crystal & space group & case & method & remark & result \\
\hline
Sn$_2$TiSe$_6$ & R$\bar{3}$, #148 & (0001) in-plane biaxial strain of -0.5% & PBE+D3(BJ) & - & D(E) averaged from about 0.2 eV below to about 0.2 eV above E$_F$ 0.416 states/eV per atom; strain energy 0.291 meV/atom; half-trace of the in-plane stress tensor (compression negative) -0.471 GPa \\
MgSrBaTeO$_6$ & F$\bar{4}$3m, #216 & - & DFT-PBEsol & - & electron effective mass 0.35 mₑ \\
SnHf$_2$Sr$_3$O$_9$ & P4/mmm, #123 & - & DFT-r2SCAN & - & calculated lowest direct bandgap 4.152 eV \\
NbZrSr$_2$O$_6$ & I4/m, #87 & - & DFT-PBE & doubtful: it includes the strain energy of another functional's geometry & energy relative to the P4/mmm phase -15.68 meV/atom \\